Computed values

| formula | system | method | remark | coating thickness t (highest atom of the surface before coating to highest atom of the monolayer, H ignored) [Å] |
|---|---|---|---|---|
| pristine (111) facet of Au | ordered monolayer of the amine C18H39N (R-NH2 → RNH2*, R = octadecyl), 5.49 molecules per nm², 2 per cell | rev-vdW-DF2 | this kind of calculation missed its lab check; without the herringbone reconstruction; not every molecule is bonded to the surface | 24.4 |
| adsorbate-free ZrN(100) | ordered monolayer of the carboxylic acid C9H18O2 (R-COOH → RCOO* + ½ H2, R = octyl), 4.77 molecules per nm², 1 per cell | rev-vdW-DF2 | this kind of calculation missed its lab check | 11.7 |
| adsorbate-free RuAl(110) | ordered monolayer of the carboxylic acid C19H38O2 (R-COOH → RCOO* + ½ H2, R = octadecyl), 3.19 molecules per nm², 2 per cell | rev-vdW-DF2 | this kind of calculation missed its lab check; r2SCAN+rVV10's magnetism here may be an artefact | 15.3 |